compound, symmetry, functional, formation energy [eV per atom]
Mg4PbP2As2, P4/mmm, MACE-MPA-0 (machine-learned potential), -0.23